Formula, Case, Theory, Remark, Result
Ir(111)-(2×2) with 0.25 ML of O in fcc sites, "Zr atom (bonded to 4 N, and to O and Ir of the surface) of intact adsorbed Zr(NMe2)4, surface coverage 0.98 nm⁻²", r2SCAN+rVV10, -, "shortest Zr–N bond length 2.06 Å; largest bond length d(Zr–N) 2.43 Å; bond length between adsorbate Zr and surface O 2.26 Å; bond length between adsorbate Zr and surface Ir 2.79 Å; height along the surface normal, measured from the adsorbate-free slab's topmost heavy atom 1.5 Å"
α-cristobalite SiO2(101) slab with single (Q3) silanols at a coverage of 4.9 nm⁻², "Zr atom (in C4H14N3Zr; bonded to 3 N, and to 2 O of the surface) of the adsorbed product of the step O-Zr(NMe2)3* + NH3 → O-Zr(NH2)(NMe2)2* + HNMe2 (earlier: Zr(NMe2)4 binds at O-H and loses NMe2 as HNMe2), surface coverage 0.61 nm⁻²", r2SCAN+rVV10, the product may have lower forms, "shortest Zr–N bond length 2.03 Å; largest bond length d(Zr–N) 2.13 Å; smallest r(Zr–O) to a substrate atom 2.00 Å; longest Zr–O bond length to the surface 2.56 Å; height along the surface normal, measured from the adsorbate-free slab's topmost heavy atom 1.4 Å"
clean (100) surface of silicon with p(2×2) ordering of buckled dimers, "Zr atom (bonded to 4 N, and to 2 Si of the surface) of intact adsorbed Zr(NMe2)4, surface coverage 0.85 nm⁻²", r2SCAN+rVV10, -, "shortest Zr–N bond length 2.07 Å; largest bond length d(Zr–N) 2.38 Å; smallest r(Zr–Si) to a substrate atom 3.03 Å; longest Zr–Si bond length to the surface 3.04 Å; height along the surface normal, measured from the adsorbate-free slab's topmost heavy atom 2.0 Å"
half-monolayer (2×1) phase of O in triply coordinated sites on Mo(110), "Zr atom (bonded to 3 N and 5 C, and to 2 O of the surface) of intact adsorbed ZrCp(NMe2)3, surface coverage 0.89 nm⁻²", r2SCAN+rVV10, "at best metastable, as a reacted form is lower", shortest Zr–N bond length 2.30 Å; largest bond length d(Zr–N) 2.40 Å; shortest Zr–C bond length 2.60 Å; largest bond length d(Zr–C) 2.63 Å; smallest r(Zr–O) to a substrate atom 2.16 Å; longest Zr–O bond length to the surface 2.20 Å
hydroxyl-terminated α-Al2O3(0001) at a bridging OH coverage of 15.3 nm⁻², "Zr atom (bonded to 4 N, and to O of the surface) of intact adsorbed Zr(NMe2)4, surface coverage 0.73 nm⁻²", r2SCAN+rVV10, -, "shortest Zr–N bond length 2.09 Å; largest bond length d(Zr–N) 2.13 Å; bond length between adsorbate Zr and surface O 2.49 Å; height along the surface normal, measured from the adsorbate-free slab's topmost heavy atom 2.6 Å"
uncovered (0001) face of ruthenium, "Zr atom (bonded to 4 N, and to Ru of the surface) of intact adsorbed Zr(NMe2)4, surface coverage 0.99 nm⁻²", r2SCAN+rVV10, -, "shortest Zr–N bond length 2.11 Å; largest bond length d(Zr–N) 2.17 Å; bond length between adsorbate Zr and surface Ru 2.86 Å; height along the surface normal, measured from the adsorbate-free slab's topmost heavy atom 2.5 Å"
bare MgO(100), "Zr atom (bonded to 3 N and 5 C, and to O of the surface) of intact adsorbed ZrCp(NMe2)3, coverage 0.71 per nm²", r2SCAN+rVV10, a bond of the surface opens, "shortest Zr–N bond length 2.14 Å; largest bond length d(Zr–N) 2.21 Å; shortest Zr–C bond length 2.63 Å; largest bond length d(Zr–C) 2.75 Å; bond length between adsorbate Zr and surface O 2.27 Å; height along the surface normal, measured from the adsorbate-free slab's topmost heavy atom 2.8 Å"
bare a-InGaZnO4, "Zr atom (bonded to 4 N, and to 2 O of the surface) of intact adsorbed Zr(NMe2)4, surface coverage 0.86 nm⁻²", r2SCAN+rVV10, "one small patch, and a learned potential made the glass; partly dissociated, with a bond stretched by over 18%", "shortest Zr–N bond length 2.06 Å; largest bond length d(Zr–N) 2.45 Å; smallest r(Zr–O) to a substrate atom 2.04 Å; longest Zr–O bond length to the surface 2.29 Å; height along the surface normal, measured from the adsorbate-free slab's topmost heavy atom 0.5 Å"